When Co4NbW (space group #216) is calculated with PBEsol (remark: doubtful: the cell and its end members may not have kept one structure), the energy of mixing from NbCo2 and WCo2 in the Fd-3m structure is 16.06 meV/atom.
When Co8NbW3 (space group #115) is calculated with SevenNet-l3i5 (machine-learned potential), the energy of mixing from NbCo2 and WCo2 in the Fd-3m structure is 3.194 meV/atom.
When Co16Nb7W (space group #215) is calculated with PBEsol (remark: doubtful: the cell and its end members may not have kept one structure), the energy of mixing from NbCo2 and WCo2 in the Fd-3m structure is 3.648 meV/atom.